Computed values

formula; space group; system; functional; remark; result
Ti36W24N40 as a non-crystalline solid; -; melt-quenched; PBEsol; "its elements have begun to separate, so it may depend on the cell's size; a learned potential made the glass"; "minimum W–W pair distance r_min 2.46 angstrom; minimum W–Ti pair distance r_min 2.55 angstrom; minimum W–N pair distance r_min 1.90 angstrom; minimum Ti–Ti pair distance r_min 2.57 angstrom; minimum Ti–N pair distance r_min 1.86 angstrom; minimum N–N pair distance r_min 2.43 angstrom"
nickel monosilicide; Pnma, no. 62; randomly distributed substitutional W on Ni sites, 12.0 per 100 lattice sites, or 24% of the Ni sites; PBEsol; a cell changed shape, which a film might not allow; "smallest nearest-neighbour separation between tungsten atoms 2.58 angstrom; smallest separation between any tungsten atom and its nearest nickel neighbour 2.61 angstrom; smallest separation between any tungsten atom and its nearest silicon neighbour 2.35 angstrom; smallest nearest-neighbour separation between nickel atoms 2.48 angstrom; smallest separation between any nickel atom and its nearest silicon neighbour 2.20 angstrom; smallest nearest-neighbour separation between silicon atoms 2.40 angstrom"